Cs2TeI4 (I4/mmm)
functional: r²SCAN+D4
remark: without LO-TO splitting
highest phonon wavenumber at q = 0 (without LO–TO splitting): 126 cm-1